Computed values

MACE-MPA-0 (machine-learned potential) predicts that ZnCd2MgO4 (P3m1, #156) has an elastic stiffness constant C44 of 22.04 GPa.

PET-OMAD-S (machine-learned potential) predicts that Ti2NCl (P-6m2, #187) has an elastic stiffness constant C44 of 118.7 GPa, a ν_H of 0.192, a polycrystalline P-wave velocity of 7.521 km s⁻¹, a polycrystalline transverse sound velocity of 4.643 km s⁻¹ and a Debye temperature from elastic constants of 667.5 K.